First-principles data

Task: estimate the B3LYP-D4/C-PCM result for the first transition state in the aqueous cleavage of the B-O bond of B(OH)2-OSi(OH)3 (a cluster model of borosilicate glass) by H3PO4 (4 further explicit waters, etchant at 1 mol/L, associative path; at this point: B-O forms).
Answer: B-O bond distance (bond to the leaving group) 1.393 Å, magnitude of the imaginary frequency ν‡ 188 cm-1, forming B–O bond distance 1.985 Å and attack angle relative to the bond to the leaving group 96 °